Computed values

compound & case & theory & remark & result \\
\hline
InGaZnO4 in the amorphous phase & O atom (neighbours Zn at 1.99 Å (which has 4 O), In at 2.01 Å (5 O), In at 2.18 Å (6 O); 3.32 Å from the defect) at an O vacancy (charge 0; the missing O was bonded to 1 In and 3 Zn; nearest metals Zn at 1.6 Å, In at 1.7 Å, Zn at 1.8 Å, Zn at 2.8 Å and Zn at 3.3 Å), broadened by 1 eV, energy scale aligned to the experimental peak of ZnO & r2SCAN with a full core hole & not checked against measurements; a learned potential made the glass; includes a lasting rearrangement of the glass & O K-edge XAS peak cross-section (1st of 4 peaks) 1.09 Mb; maximum cross-section σ_max of O K-edge absorption peak 2 of 4 0.64 Mb; photoabsorption cross-section σ at the 3rd of 4 O K-edge peaks 0.65 Mb; O K-edge absorption cross section at the 4th of 4 peaks 0.55 Mb \\
amorphous 5:1:6 indium-gallium-zinc oxide & O atom (neighbours Zn at 1.91 Å (which has 4 O), In at 2.12 Å (6 O), In at 2.22 Å (6 O), In at 2.51 Å (6 O)), no defects, quench no. 3, restructured to lower energy, spectral broadening 1 eV, energy calibration based on the experimental peak position of ZnO & LAK with a full core hole on r2SCAN geometries & not checked against measurements; a learned potential made the glass & O K-edge XAS peak cross-section (1st of 4 peaks) 0.97 Mb; maximum cross-section σ_max of O K-edge absorption peak 2 of 4 0.78 Mb; photoabsorption cross-section σ at the 3rd of 4 O K-edge peaks 0.73 Mb; O K-edge absorption cross section at the 4th of 4 peaks 0.34 Mb \\
amorphous 1:1:4 indium-gallium-zinc oxide & O atom (of a hydroxyl; neighbours Zn at 2.16 Å (which has 5 O), In at 2.20 Å (6 O), In at 2.26 Å (6 O); H at 0.977 Å; 0.98 Å from the defect) at interstitial H (charge +1; as a hydroxyl; nearest metals Zn at 2.5 Å, Zn at 2.5 Å, In at 2.6 Å, Zn at 2.7 Å and In at 2.7 Å), broadened by 1 eV, energy scale aligned to the experimental peak of ZnO & LAK with a full core hole on r2SCAN geometries & not checked against measurements; a learned potential made the glass; includes a lasting rearrangement of the glass & O K-edge XAS peak cross-section (1st of 2 peaks) 1.29 Mb; maximum cross-section σ_max of O K-edge absorption peak 2 of 2 0.83 Mb \\
amorphous 4:2:3 indium-gallium-zinc oxide & O atom (neighbours In at 2.07 Å (which has 5 O), In at 2.13 Å (5 O), In at 2.16 Å (6 O)), no defects, quench no. 3, restructured to lower energy, spectral broadening 1 eV, energy calibration based on the experimental peak position of ZnO & LAK with a full core hole on r2SCAN geometries & not checked against measurements; a learned potential made the glass & O K-edge XAS peak cross-section (1st of 3 peaks) 1.18 Mb; maximum cross-section σ_max of O K-edge absorption peak 2 of 3 0.55 Mb; photoabsorption cross-section σ at the 3rd of 3 O K-edge peaks 0.41 Mb \\
amorphous 10:1:1 indium-gallium-zinc oxide & O atom (neighbours In at 2.07 Å (which has 5 O), In at 2.12 Å (5 O), In at 2.16 Å (5 O); 2.6 Å from the defect) at an O vacancy (charge +2; the missing O was bonded to 3 In and 1 Zn; nearest metals Zn at 2.3 Å, In at 2.3 Å, In at 2.4 Å, In at 2.7 Å and Zn at 3.1 Å), broadened by 1 eV, energy scale aligned to the experimental peak of ZnO & r2SCAN with a full core hole & not checked against measurements; a learned potential made the glass & O K-edge XAS peak cross-section (1st of 2 peaks) 1.15 Mb; maximum cross-section σ_max of O K-edge absorption peak 2 of 2 0.66 Mb \\
amorphous 2:1:2 indium-gallium-zinc oxide & O atom (neighbours Ga at 1.91 Å (which has 5 O), Zn at 1.99 Å (4 O), In at 2.17 Å (5 O), In at 2.30 Å (6 O)), sample 3, generated by quenching, no defect introduced, smeared by 1 eV, energy axis anchored to the peak position measured for ZnO & r2SCAN with a full core hole & not checked against measurements; a learned potential made the glass & O K-edge XAS peak cross-section (1st of 2 peaks) 1.19 Mb; maximum cross-section σ_max of O K-edge absorption peak 2 of 2 0.98 Mb \\
amorphous 3:1:2 indium-gallium-zinc oxide & O atom (neighbours Ga at 1.90 Å (which has 4 O), Zn at 2.03 Å (4 O), Zn at 2.05 Å (4 O), In at 2.32 Å (5 O)), sample 3, generated by quenching, no defect introduced, smeared by 1 eV, energy axis anchored to the peak position measured for ZnO & LAK with a full core hole on r2SCAN geometries & not checked against measurements; a learned potential made the glass & O K-edge XAS cross section at the maximum of the sole peak 1.15 Mb \\
amorphous ternary oxide containing indium and zinc in a mole ratio of 1 to 3 & O atom (neighbours Zn at 2.00 Å (which has 4 O), Zn at 2.01 Å (5 O), In at 2.17 Å (5 O), Zn at 2.20 Å (5 O)), sample 2, generated by quenching, no defect introduced, smeared by 1 eV, energy axis anchored to the peak position measured for ZnO & LAK with a full core hole on r2SCAN geometries & not checked against measurements; a learned potential made the glass & O K-edge XAS peak cross-section (1st of 3 peaks) 0.89 Mb; maximum cross-section σ_max of O K-edge absorption peak 2 of 3 0.88 Mb; photoabsorption cross-section σ at the 3rd of 3 O K-edge peaks 0.38 Mb \\
amorphous ternary oxide containing indium and zinc in a mole ratio of 1 to 1 & O atom (neighbours Zn at 1.95 Å (which has 5 O), Zn at 2.02 Å (4 O), In at 2.16 Å (4 O), In at 2.17 Å (5 O)), sample 2, generated by quenching, no defect introduced, smeared by 1 eV, energy axis anchored to the peak position measured for ZnO & r2SCAN with a full core hole & not checked against measurements; a learned potential made the glass & O K-edge XAS peak cross-section (1st of 3 peaks) 0.85 Mb; maximum cross-section σ_max of O K-edge absorption peak 2 of 3 1.00 Mb; photoabsorption cross-section σ at the 3rd of 3 O K-edge peaks 0.42 Mb \\
amorphous In-Ga oxide (In:Ga = 3:1) & O atom (neighbours In at 2.07 Å (which has 5 O), In at 2.10 Å (5 O), In at 2.43 Å (6 O), In at 2.43 Å (6 O)), defect-free, quenched sample 3, 1 eV broadening, energy scale calibrated to ZnO's measured peak & r2SCAN with half a core hole & not checked against measurements; a learned potential made the glass & O K-edge XAS peak cross-section (1st of 4 peaks) 1.27 Mb; maximum cross-section σ_max of O K-edge absorption peak 2 of 4 0.95 Mb; photoabsorption cross-section σ at the 3rd of 4 O K-edge peaks 0.80 Mb; O K-edge absorption cross section at the 4th of 4 peaks 0.48 Mb \\
amorphous In2O3 & O atom (neighbours In at 2.06 Å (which has 6 O), In at 2.06 Å (6 O), In at 2.10 Å (6 O)), defect-free, quenched sample 3, 1 eV broadening, energy scale calibrated to ZnO's measured peak & r2SCAN with half a core hole & not checked against measurements; a learned potential made the glass & O K-edge XAS peak cross-section (1st of 2 peaks) 0.88 Mb; maximum cross-section σ_max of O K-edge absorption peak 2 of 2 0.95 Mb \\
amorphous 1:1:2 indium-gallium-zinc oxide & O atom (neighbours Zn at 1.91 Å (which has 4 O), In at 2.05 Å (5 O), In at 2.26 Å (6 O)), sample 1, generated by quenching, no defect introduced, smeared by 1 eV, energy axis anchored to the peak position measured for ZnO & r2SCAN with a full core hole & not checked against measurements; a learned potential made the glass & O K-edge XAS peak cross-section (1st of 4 peaks) 0.78 Mb; maximum cross-section σ_max of O K-edge absorption peak 2 of 4 0.80 Mb; photoabsorption cross-section σ at the 3rd of 4 O K-edge peaks 0.61 Mb; O K-edge absorption cross section at the 4th of 4 peaks 0.43 Mb \\
amorphous ternary oxide containing indium and gallium in a mole ratio of 1 to 1 & O atom (neighbours Ga at 1.84 Å (which has 4 O), In at 2.08 Å (5 O), In at 2.10 Å (5 O)), sample 3, generated by quenching, no defect introduced, smeared by 1 eV, energy axis anchored to the peak position measured for ZnO & LAK with a full core hole on r2SCAN geometries & not checked against measurements; a learned potential made the glass & O K-edge XAS peak cross-section (1st of 4 peaks) 0.80 Mb; maximum cross-section σ_max of O K-edge absorption peak 2 of 4 0.80 Mb; photoabsorption cross-section σ at the 3rd of 4 O K-edge peaks 0.92 Mb; O K-edge absorption cross section at the 4th of 4 peaks 0.37 Mb \\
amorphous 1:3:6 indium-gallium-zinc oxide & O atom (neighbours Ga at 1.81 Å (which has 4 O), Zn at 1.88 Å (4 O), Zn at 1.91 Å (4 O); 2.96 Å from the defect) at an O vacancy (charge +2; the missing O was bonded to 1 Ga and 3 Zn; nearest metals Zn at 2.0 Å, Zn at 2.5 Å, Zn at 2.7 Å, Ga at 2.8 Å and Ga at 3.1 Å), broadened by 1 eV, energy scale aligned to the experimental peak of ZnO & r2SCAN with half a core hole & not checked against measurements; a learned potential made the glass; includes a lasting rearrangement of the glass & O K-edge XAS peak cross-section (1st of 4 peaks) 1.01 Mb; maximum cross-section σ_max of O K-edge absorption peak 2 of 4 0.95 Mb; photoabsorption cross-section σ at the 3rd of 4 O K-edge peaks 0.74 Mb; O K-edge absorption cross section at the 4th of 4 peaks 0.60 Mb \\
amorphous In-Ga-Zn oxide (In:Ga:Zn = 2:2:1) & O atom (neighbours Zn at 1.98 Å (which has 4 O), In at 2.11 Å (5 O), Zn at 2.12 Å (5 O), In at 2.27 Å (6 O)), defect-free, quenched sample 4, 1 eV broadening, energy scale calibrated to ZnO's measured peak & r2SCAN with a full core hole & not checked against measurements; a learned potential made the glass & O K-edge XAS peak cross-section (1st of 3 peaks) 0.91 Mb; maximum cross-section σ_max of O K-edge absorption peak 2 of 3 0.75 Mb; photoabsorption cross-section σ at the 3rd of 3 O K-edge peaks 0.56 Mb \\
amorphous 1:2:1 indium-gallium-zinc oxide & O atom (of a hydroxyl; neighbours Zn at 1.94 Å (which has 4 O), Ga at 1.96 Å (5 O), Zn at 2.23 Å (5 O); H at 0.978 Å; 0.98 Å from the defect) at interstitial H (charge +1; as a hydroxyl; nearest metals Ga at 2.3 Å, Zn at 2.4 Å, Ga at 2.5 Å, Zn at 2.7 Å and Ga at 2.9 Å), broadened by 1 eV, energy scale aligned to the experimental peak of ZnO & r2SCAN with half a core hole & not checked against measurements; a learned potential made the glass & O K-edge XAS peak cross-section (1st of 2 peaks) 1.32 Mb; maximum cross-section σ_max of O K-edge absorption peak 2 of 2 0.72 Mb \\